Computed values

Task: estimate the PBEsol result for WNi2 (C2/m, #12).
Answer: average DOS within approximately ±0.2 eV of the Fermi level 0.867 states/eV per atom, Hill shear modulus 103.3 GPa, aggregate Young's modulus Y (VRH) 275.2 GPa, ν_H 0.332, longitudinal sound speed in the polycrystalline material 5.449 km s⁻¹ and transverse acoustic velocity v_T in polycrystalline form 2.735 km s⁻¹

Task: estimate the WC result for Mn3CoNi4 (P4/mmm, #123) (+3% biaxial strain in the (001) plane).
Answer: average DOS within approximately ±0.2 eV of the Fermi level 1.367 states/eV per atom, spin polarisation of the electronic states near the Fermi level 10.55 % and highest spin moment of any atom 2.091 μB